Calculated properties

Crystal & Case & Theory & Remark & ¹⁷O quadrupolar coupling constant C_Q [MHz] & Electric field gradient asymmetry parameter \\
\hline
InGaZnO4 quenched into the amorphous state at 270 K ps⁻¹ & O atom (bonded to 2 In and 2 Zn at 1.98 to 2.42 Å), quenched structure 4, no defects & r²SCAN & such values missed their lab check; a learned potential made the glass & 3.88 & 0.51 \\